We ran transition-state theory on rev-vdW-DF2//r2SCAN+rVV10 (no better than guessing on published processes) on the initial uptake of dichlorobis(cyclopentadienyl)hafnium after the inhibitor aniline (100 Pa; a layer with a one-molecule gap in each cell wherever it stays) on clean Cu(111) surface versus an a-SiO2 surface with 4.1 OH groups per nm² (precursor pressure of 10 Pa) (remark: this method missed its lab check on sticking probabilities; first steps on ideal surfaces, not a film's selectivity; one patch of a glass that a learned potential made; the limits are for a further step that takes 1 s or no time; the reference surface relaxed to a lower form; the slab has a lower form; this approach missed its lab check on selectivity; uptake on Cu(111) is rough; uptake on SiO2 may be too low) and found that its minimum log10 ratio of the uptake rate on Cu(111) to that on SiO2 at 150 °C is -6.3, its minimum log10 ratio of the uptake rate on Cu(111) to that on SiO2 at 250 °C is -6.2, its minimum log10 ratio of the uptake rate on Cu(111) to that on SiO2 at 350 °C is -4.9, its upper limit of log10 of the uptake rate on Cu(111) over that on SiO2 at 150 °C is 0.6, its upper limit of log10 of the uptake rate on Cu(111) over that on SiO2 at 250 °C is 0.8 and its upper limit of log10 of the uptake rate on Cu(111) over that on SiO2 at 350 °C is 1.0.